Simulation summary

When the reaction Al(tfac)3* → Al(tfac)3(g) (tfac = trifluoroacetylacetonate) at the added Al atom (originally bonded to 5 F) on α-AlF3(01-12) decorated with a single added AlF3 unit (in-plane supercell area: 1.92 nm2) is calculated with r2SCAN+rVV10 (remark: not checked against measurements; a state may be metastable), the energy to desorb the etch product is 3.97 eV.

We ran HSE06 on Ga at the Mg position neighboring a Mg-site vacancy in B1 magnesia (lowest-energy configuration for each charge state) (remark: the supercell may bias an open shell's anisotropy; not checked against measurements) and found that its lowest diagonal component of the elastic dipole tensor in its principal axes, for charge state +1 and a Fermi level at the valence band edge (positive if it swells the crystal) is -0.6 eV, its middle eigenvalue of the elastic dipole tensor, charge state +1, EF at the valence band maximum (positive for lattice expansion) is 1.1 eV and its largest elastic dipole eigenvalue at charge +1, Fermi energy at the valence-band maximum (positive if the lattice expands) is 2.3 eV.

When an O vacancy with added H near the interface of SiO2 on relaxed Si0.25Ge0.75(001) (within non-crystalline SiO2, 0.0 Å from interface no. 1) is calculated with TASK (remark: one site in one model; a metastable level in HSE06; the same calculation in HSE06 missed its lab check), the trap energy ET − EV for the +1/0 transition, with respect to the Si0.25Ge0.75 valence band is 0.37 eV.

When a Ga atom (bonded to 4 O; 3.04 Å from the defect) at an O vacancy (charge 0; the missing O was bonded to 1 In and 2 Ga; nearest metals Ga at 1.6 Å, Ga at 1.8 Å, In at 2.5 Å, Ga at 3.0 Å and Zn at 3.2 Å) in amorphous In-Ga-Zn oxide (In:Ga:Zn = 1:3:2) is calculated with LAK on r2SCAN geometries (remark: such values missed their lab check; a learned potential made the glass), the ⁷¹Ga quadrupole coupling constant (C_Q) is 18.6 MHz.

We ran DD-r2SCAN on C at the O position in baddeleyite (zirconium oxide) (on O bonded to 3 Zr at 2.09 Å on average, magnetization 1 μB per cell at charge +1 and 0 μB per cell at charge 0, not the lowest-energy form at charge 0) (remark: one charge is never the lowest (negative U); such barriers missed their lab check, and real ones can be far lower) and found that its ΔEb for electron capture, q = +1 (classical, from potential energy curves along the configuration coordinate) is 0.30 eV and its Marcus barrier height for electron trapping at the defect with charge +1 is 0.23 eV.

We ran RPBE-D3//r2SCAN+rVV10 on BCl3 adsorbed on bare β-Si3N4(10-10) (coverage 0.76 per nm², intact) (remark: not checked against measurements; at best metastable, as a reacted form is lower in r2SCAN+rVV10; a bond of the surface opens) and found that its binding energy to the surface (negative if bound) is -1.00 eV.

When an In atom (bonded to 5 O and 1 H; to 5 O without the defect; 2.19 Å from the defect) at an O vacancy with one H 2.3 Å away (charge -1; as H on metal; the missing O was bonded to 3 In; the metals nearest to the vacant site are In at 1.3 Å, In at 2.0 Å, In at 2.5 Å, In at 3.7 Å and In at 3.8 Å) in a-In-Ga-O (cation ratio In:Ga = 3:1) is calculated with HSE06 on r2SCAN geometries (remark: such values missed their lab check, which had only other elements; a learned potential made the glass; the structure isn't a minimum in HSE06; it may ionize in a larger cell; metals trap two of the electrons, and in HSE06 such forms are almost never as stable as charge +1), the nuclear quadrupole interaction constant C_Q(¹¹⁵In) is -128 MHz.

We ran r2SCAN on an O atom (bonded to 2 Ga and 2 Zn at 1.88 to 2.15 Å) in amorphous In-Ga-Zn-O (In:Ga:Zn = 1:4:1) (pristine, quenched model 7) (remark: such values missed their lab check; a learned potential made the glass) and found that its ¹⁷O C_Q is -1.56 MHz and its EFG asymmetry parameter η is 0.67.

We ran HSE06 on r2SCAN+rVV10 geometries on monoclinic (P21/c) HfO2 with Ce on 12.5% of the cation sites (clamped to the polar phase's (111) plane at 0% biaxial strain, in its own lowest orientation, one quasi-random Hf28Ce4O64 cell) (remark: not checked against measurements; the monoclinic phase is strongly distorted) and found that its relative energy (polar Pca2_1 film = 0) is 14.1 meV per formula unit.

When Sc diffusion along the coincidence interface between Ru (0001) and the Ti-terminated (111) face of TiN (16:13 coincidence cell, rotation angle 13.9°, TiN strained by 0.3% and 0.3%) is calculated with PBEsol (remark: the same calculation in r2SCAN missed its lab check; an idealized interface), the E_seg relative to the most stable bulk Ru site (negative = bound) is -0.33 eV.

When a single Cl atom interacting with a perfect free-standing graphene monolayer (at the transition state for permeation) is calculated with r2SCAN+rVV10 (remark: bonds of the sheet break open; within the noise), the frozen-sheet harmonic wavenumber, 3rd highest guest mode, signed (negative for imaginary) is -78 1/cm.

When the recoil ejection of HfF from the surface of fluorinated monoclinic HfO2(-111), with 18.3 F per nm² (kick along the outward normal to the group HfF as a whole with ligands that it shared with its neighbours, which has 3 Hf-O, 3 Hf-F and 1 F-Hf bonds to the surface and whose Hf lies 2.23 Å below the highest atom, 1.31 nm² cell at 0 K, one trajectory after a recoil of 22.28 eV, the departing fragment being the kicked atoms with any ligands that hung on them, less any that have broken away) is calculated with r2SCAN molecular dynamics, the surface-ward force on the departing fragment at 12.83 fs is 5.56 eV/Å, the surface-ward force on the departing fragment at 23.14 fs is 4.93 eV/Å, the surface-ward force on the departing fragment at 36.39 fs is 4.28 eV/Å, the surface-ward force on the departing fragment at 50.23 fs is 4.89 eV/Å, the surface-ward force on the departing fragment at 65.19 fs is 6.70 eV/Å and the surface-ward force on the departing fragment at 82.41 fs is 6.36 eV/Å.

When cleavage fracture on (111) planes in InP (indium(III) phosphide) in No. 216 (split across an interplanar gap of 2.56 Å, exposing indium on one face and phosphorus on the opposite face) is calculated with r2SCAN, the unrelaxed separation energy at an opening displacement of 1.4 Å is 1.782 J m⁻², the unrelaxed separation energy at an opening displacement of 1.9 Å is 2.195 J m⁻², the unrelaxed separation energy at an opening displacement of 2.6 Å is 2.458 J m⁻² and the unrelaxed separation energy at an opening displacement of 3.6 Å is 2.572 J m⁻².

When the reaction TiCpCl3* → Ti(cyclo[CCHCHCHCH])Cl3* + H* on Al-terminated Al3Ti(110) precovered with 8.6 Cl per nm² (periodic surface cell of 1.4 square nanometres) is calculated with harmonic transition-state theory on r2SCAN+rVV10//rev-vdW-DF2 (remark: the same calculation in rev-vdW-DF2 missed its lab check on clean surfaces' barriers; the surface itself rearranges; the layer rearranges into a higher form than its reference, and a lower one may exist; may include a further rebuilding of the surface; the layer is metastable; may be too fast, as any rise to the separated fragments isn't counted), the log10 of the reactive uptake coefficient at 300 °C, excluding site blocking by the layer is -17.9.

When the reaction H2O2* → 2 OH* on Rh(111) precovered with 9.9 CO per nm² (1.01 nm² cell) is calculated with optB88-vdW//rev-vdW-DF2 (remark: not checked against measurements), the reaction energy with each species adsorbed separately is -2.21 eV.

When a normal C-C bond near the interface between SiO2 and the polar faces of 4H-SiC (model 4) (1.1 Å into the 4H-SiC from interface 1, the Si face, (0001), of 4H-SiC against SiO2, total charge 0, reaction: C-C + H2S → C-SH + H-C) is calculated with RPBE (remark: one path at one site in one model; an end point may not be fully relaxed; the path dips below its end; not checked against measurements), the formation energy of the final state from the neutral site and gas-phase H2S is 4.05 eV.